Simulation summary

Crystal & Space group & Case & Functional & Remark & Result \\
\hline
Sc$_2$Ru$_3$Sn & Cmmm & - & HSE12s & - & mean atomic volume 16.0 Å3/atom \\
Y$_2$CS & R3m & (11$\bar{2}$0)-plane biaxial strain: -1.5% & PBEsol & - & strain-induced change in total energy 6.629 meV per atom; average in-plane stress (tensile positive) -3.684 GPa \\
NbSnS2Se2 & P-6m2 & - & r²SCAN+D3(BJ) & without LO-TO splitting & ω$_{max}$(Γ) 371 cm^-1 \\
In$_3$GaBi$_4$S$_4$ & P1 & - & rVV10 & - & mean atomic volume 30.0 Å3/atom \\